the learned potential PET-MAD, at its own relaxed structure and not DFT's predicts that Hf$_2$CCl$_2$ (P$\bar{3}$m1) has a MLIP-optimized volume of 18.15 Å^3/atom, a formation energy after relaxation with a machine-learned potential only of -1.713 eV atom⁻¹ and an energy above hull (E$_{hull}$) from relaxation with only a machine learning interatomic potential of -116 meV per atom.
r²SCAN predicts that B₂IrOsY (Fdd2) has a calculated energy gap of 0.00 eV.
PBE predicts that scandium chromium nitride (ScCrN$_2$) (R$\bar{3}$m) has a calculated energy gap of 0.88 eV.
r²SCAN gives barium actinium copper oxide (BaAc$_2$Cu$_2$O$_6$) (I4/mmm) an E$_{form}$ of -2.48 eV atom⁻¹.
r²SCAN+U predicts that lithium chromium oxide (LiCrO$_2$) (I4$_1$/amd) has a magnetic moment per atom of 0.00 μB/atom.
PBE predicts that Cs$_3$BO$_3$ (P6$_3$/m) has a cell volume per atom of 30.9 Å^3/atom.
r²SCAN+rVV10 gives radium cadmium arsenide (RaCd$_2$As$_2$) (I4/mmm) a volumetric mass density of 7.39 g/cm3, an energy above the lowest-energy combination of other phases of 15 meV per atom and a cohesive energy of 2.81 eV atom⁻¹.
PBE gives titanium copper silicide (TiCuSi) (P4/nmm) a cell volume per atom of 14.0 Å^3/atom.
HSE06 gives RbIF$_6$ (Fm$\bar{3}$m) a cell volume per atom of 28.1 Å^3/atom.
r²SCAN predicts that Ta$_3$Ni$_4$Ir$_3$Pt$_2$ intermetallic (C2/m) has an E$_{form}$ of -0.55 eV atom⁻¹.
r²SCAN gives potassium nickel telluride (KNi$_2$Te$_3$) (R$\bar{3}$m) a cell volume per atom of 27.7 Å^3/atom.
r²SCAN predicts that CaOsBH (P4/nmm) has a cell volume per atom of 15.0 Å^3/atom.